DFT results

Within GGA-PBEsol, a two-dimensional crystal of ZrSnSe₃Te (both in-plane lattice constants changed by +1.5%) is found to have a mean distance to the nearest neighbour of 2.700 Å, a height between the outermost atoms of 3.435 Å, a shortest distance from Sn to its first shell of neighbours of 2.729 Å and a longest distance from Sn to its first shell of neighbours of 2.998 Å.
Ga₃PSb₂ (I4̄m2) was studied in GGA-PBEsol, where its elastic constant C44 equals 44.06 GPa.